Simulation summary

| Crystal | Symmetry | Functional | Result | experiment |
|---|---|---|---|---|
| V2RhGa | P4/mmm | DFT-PBEsol | lowest zone-centre optic mode frequency (negative when imaginary) 155.9 cm^-1 | - |
| K$_2$ScTe$_4$Y | P2/m, #10 | PET-MAD-S 1.6+D3(BJ) (machine-learned potential) | average volume per atom 33.2 Å3/atom | - |
| AgLiMoO$_4$ | I-4, #82 | DFT-HSE06 | calculated minimum direct band gap 4.619 eV | - |
| BaO | P63/mmc | M06-SX | calculated bandgap 3.25 eV | BaO (phase not stated): band gap = 3.98 eV (2 K, direct, at X) |